Simulation summary

With TASK on r2SCAN geometries, we obtain for F-43m ZnTe containing 2.8×10²⁰ cm⁻³ of Li_Zn defects (1.56% of Zn sites) (regular array of uncharged dopant atoms, r2SCAN+rVV10-optimized cell of the undoped host, spin-orbit effects omitted) (remark: not checked against measurements) an energy of the VBM above the Fermi level for the undoped host at the same hole concentration, assuming rigid bands of 0.104 eV and a density of states at the Fermi energy for a rigid-band model of the pristine host with equal hole density of 4.1e+21 per eV per cm³.
Calculations on BP (space group F-43m) doped with Ge to 1.3×10²¹ cm⁻³ (3.12% substitution of P) (neutral dopants in a periodic supercell, undoped r2SCAN lattice parameters, without SOC) with DFT (r2SCAN) (remark: not checked against measurements) yield an E_V − E_F of 0.331 eV and a conduction band minimum relative to the Fermi level of 1.626 eV.
With TASK on r2SCAN geometries, we obtain for F-43m SiGe containing 7.3×10²⁰ cm⁻³ of Be_Si defects (3.12% of Si sites) (ordered alloy, periodically repeated neutral dopants, lattice constants fixed at the undoped r2SCAN values, no SOC) (remark: not checked against measurements) an energy of the VBM above the Fermi level for the undoped host at the same hole concentration, assuming rigid bands of 0.501 eV and a density of states at the Fermi energy for a rigid-band model of the pristine host with equal hole density of 5e+21 per eV per cm³.
Calculations on F-43m ZnTe containing 2.8×10²⁰ cm⁻³ of P_Te defects (1.56% of Te sites) (regular array of uncharged dopant atoms, r2SCAN+rVV10-optimized cell of the undoped host, spin-orbit effects omitted) with TASK on r2SCAN geometries (remark: not checked against measurements) yield a Fermi level position below the valence band maximum of the undoped host at the same hole concentration with a jellium background of 0.104 eV.
With TASK on r2SCAN geometries, we obtain for F-43m InSb containing 2.3×10²⁰ cm⁻³ of Ge_Sb defects (1.56% of Sb sites) (regular array of uncharged dopant atoms, r2SCAN+rVV10-optimized cell of the undoped host, spin-orbit effects omitted) (remark: not checked against measurements) a Fermi level position below the valence band maximum of the undoped host at the same hole concentration with a jellium background of 0.134 eV.
With DFT (r2SCAN), we obtain for F-43m CdTe containing 4.5×10²⁰ cm⁻³ of N_Te defects (3.12% of Te sites) (regular array of uncharged dopant atoms, r2SCAN+rVV10-optimized cell of the undoped host, spin-orbit effects omitted) (remark: not checked against measurements) an E_V − E_F of 0.111 eV and a conduction band minimum relative to the Fermi level of 1.102 eV.
Calculations on Fd-3m Si with [Zn_Si] = 1.5×10²¹ cm⁻³ (3.12% of lattice sites) (neutral dopants in a periodic supercell, undoped r2SCAN lattice parameters, without SOC) with DFT (r2SCAN) (remark: not checked against measurements) yield an energy of the VBM above the Fermi level for the undoped host at the same hole concentration, assuming rigid bands of 0.601 eV and a density of states at the Fermi energy for a rigid-band model of the pristine host with equal hole density of 8.7e+21 per eV per cm³.
With TASK on r2SCAN geometries, we obtain for BAs (F-43m) with Si on 6.25% of the As sites (2.3×10²¹ cm⁻³) (periodic array of neutral dopants, at the undoped r2SCAN lattice, no spin-orbit coupling) (remark: not checked against measurements) an energy of the VBM above the Fermi level for the undoped host at the same hole concentration, assuming rigid bands of 0.669 eV and a density of states at the Fermi energy for a rigid-band model of the pristine host with equal hole density of 5.8e+21 per eV per cm³.
Calculations on Si3Ge (P-4m2) with In on 3.12% of the Ge sites (3.8×10²⁰ cm⁻³) (ordered alloy, periodic array of neutral dopants, at the undoped r2SCAN lattice, no spin-orbit coupling) with HSE06 on r2SCAN geometries (remark: not checked against measurements) yield a Fermi level position below the valence band maximum of the undoped host at the same hole concentration with a jellium background of 0.186 eV.
Calculations on SiGe:V (F-43m, [V] = 1.5×10²¹ cm⁻³, 6.25% of the Ge sublattice) (ordered alloy, periodically repeated neutral dopants, lattice constants fixed at the undoped r2SCAN values, no SOC) with DFT (r2SCAN) (remark: not checked against measurements) yield a Fermi level position below the valence band maximum of the undoped host at the same hole concentration with a jellium background of 0.448 eV.
With LAK on r2SCAN geometries, we obtain for InP (space group F-43m) doped with Ca to 1.2×10²¹ cm⁻³ (6.25% substitution of In) (regular array of uncharged dopant atoms, r2SCAN+rVV10-optimized cell of the undoped host, spin-orbit effects omitted) (remark: not checked against measurements) an E_V − E_F of 0.193 eV and a conduction band minimum relative to the Fermi level of 1.933 eV.